According to r²SCAN, a (100)-oriented surface of YMnFeGe2 in #119 (d_slab = 3.9 Å) has a DOS within ~0.2 eV of EF of 0.374 states/eV per atom, a spin polarization ratio near the Fermi energy of 67.57 % and a maximum atom-resolved spin moment of 3.708 Bohr magnetons.